compound & space group & case & functional & remark & specific surface energy [J/m²] \\
\hline
CaCoGa₄ intermetallic & Pmma & (001) surface plane, 6.8 Å film & SG4 & doubtful: it includes the strain energy of another functional's geometry & 1.09 \\
Mg₃RuPd₂Sn₃ intermetallic & P6̄2m & (101̄0) surface plane, 19.7 Å film & r²SCAN+SOC & doubtful: it includes the strain energy of another functional's geometry & 1.10 \\
Sc₂BiSbO₈ & Cmmm & (010) surface plane, 10.4 Å film & HSE06 & doubtful: it includes the strain energy of another functional's geometry & 0.68 \\
Sc3AgIn2 & P-3m1 & (10-10) surface, 4.3 Å film & r²SCAN+rVV10 & - & 1.43 \\